Within r2SCAN+rVV10 shifted to the HSE06 gap, KIrH2Cl8 (P-1) is found to have a real part of the refractive index at 589 nm with the electric field 33° off the a axis of 1.43, an index of refraction at 41° to the b-axis for a wavelength of 589 nm of 1.31 and a n (λ = 589 nm, E nearly ⊥ ab) of 2.86. Na2NiTeO6 (P-31c) was studied in r2SCAN+U shifted to the HSE06 gap, where its refractive index for 589 nm light polarised normal to the c axis equals 2.35 and its refractive index along the c axis at 589 nm equals 2.04. Measurements on ZrO2 (cubic, Fm-3m) find a refractive index of 2.15 (probably yttria-stabilised). Measurements on ZrO2 (phase not stated) find a refractive index of 2.05. Within r2SCAN shifted to the HSE06 gap, rutile-type ZrO2 is found to have a refractive index for 589 nm light polarised normal to the c axis of 2.07 and a refractive index along the c axis at 589 nm of 2.18. Within r2SCAN shifted to the HSE06 gap+SOC, BiCuOSe (P4/nmm) is found to have a refractive index for 589 nm light polarised normal to the c axis of 3.58 and a refractive index along the c axis at 589 nm of 3.92. Within r2SCAN shifted to the HSE06 gap, La6NiGe2S14 (P3) is found to have a refractive index for 589 nm light polarised normal to the c axis of 2.62 and a refractive index along the c axis at 589 nm of 2.59. Within r2SCAN+rVV10 shifted to the HSE06 gap, Bi4Te2O9Br2 (P4mm) is found to have a refractive index for 589 nm light polarised normal to the c axis of 2.56 and a refractive index along the c axis at 589 nm of 2.36. Within r2SCAN shifted to the HSE06 gap, TmScGe2O7 (C2) is found to have a refractive index n for 589 nm light polarised at 5° to the c axis of 1.80, a refractive index along the b axis at 589 nm of 1.83 and a refractive index at 589 nm nearly normal to the bc plane of 1.84. As measured, K2CO3 (monoclinic) has a refractive index of 1.531 (at 589 nm, single index listed). Within r2SCAN shifted to the HSE06 gap, beta-K2CO3 is found to have a refractive index n for 589 nm light polarised at 32° to the c axis of 1.46, a refractive index along the b axis at 589 nm of 1.58 and a real part of the refractive index at 589 nm with the electric field 21° off the a axis of 1.58.